Computed values

TaSnS4 (C2/m), sheet, 5 layers
functional: mBEEF
theoretical band gap: 0.00 eV

V2SeS (Pmc2_1)
functional: PBEsol+DMFT
theoretical band gap: 0.00 eV

Ni2Co3Ir (P3m1)
functional: HISS
theoretical band gap: 0.00 eV

Hf2N (P-3m1)
functional: rev-vdW-DF2
theoretical band gap: 0.00 eV

HfNbCSn(11-20) (P-3m1), t_film = 6.5 Å
functional: r2SCAN+SOC
theoretical band gap: 0.00 eV

Ag4SiGeS6 (Cm)
functional: DFT-LDA
theoretical band gap: 0.54 eV

HgSnS (P3m1), (11-20) surface, 7.9 Å film
functional: HSE06 hybrid DFT
theoretical band gap: 1.60 eV

Sc2Sr2O5 (C2/m)
functional: HSE06 hybrid DFT
theoretical band gap: 5.23 eV